Calculated properties

amorphous hafnium aluminum niobium lead oxide (Hf₀.₄₁Al₀.₃₁Nb₀.₁₈Pb₀.₁O₁.₈₃₅) was studied in r²SCAN+rVV10 (remark: a learned potential made the glass), where its mass density (ρ) equals 6.826 g/cm^3, its elastic modulus equals 122.695 GPa, its ⟨CN_cation⟩ equals 5.632, its bond length (mean) equals 2.050 angstrom and its E_form equals -3.228 eV atom⁻¹.
Within HSE06, a substitutional Y impurity at the Ta site (YTa) in amorphous Ta₂O₅ (remark: this method missed its lab check; a learned potential made the glass) is found to have a std. dev. over sites, vertical level vs. VBM, -1 → -2 of 0.44 eV.
Within r²SCAN+rVV10, amorphous Si-Ca-O (cation ratio Si:Ca = 83:17) (remark: a learned potential made the glass) is found to have a κ_min (Cahill-Pohl, 300 K) of 1.0 W/mK, a Cahill–Pohl κ_min in the high-temperature limit of 1.1 W/mK, a speed of sound (longitudinal) of 5.52 km/s and a S-wave velocity of 3.28 km/s.
Within r²SCAN+rVV10, amorphous Si69Al17Ca14 oxide (remark: a learned potential made the glass) is found to have an average Al Born effective charge Z* of 2.66 e, an average Ca Born effective charge Z* of 2.34 e, an average O Born effective charge Z* of -1.67 e and an average Si Born effective charge Z* of 3.17 e.